Calculated properties

Task: estimate the r²SCAN ΔSCF on r²SCAN+rVV10 geometries result for a surface Ta atom (bonded to 5 N, and to O of the adsorbate; 0.6 Å below the adsorbate-free surface's top heavy atom; one of 2 alike) beside intact adsorbed acetic acid on bare cubic TaN(100), distorted (coverage 0.65 per nm²) (remark: its lab check passed, but had no case like this; the thin slab distorts; the surface is metastable, as it has a lower form; the slab is probably too thin, so it may be 0.4 eV off; at best metastable, as a reacted form is lower).
Answer: ΔBE(Ta 4f7/2) vs. the substrate peak -0.05 eV, Ta 4f7/2 XPS shift due to initial-state effects, measured from the substrate's own peak -0.23 eV and screening component of the substrate-referenced tantalum 4f7/2 binding-energy shift 0.18 eV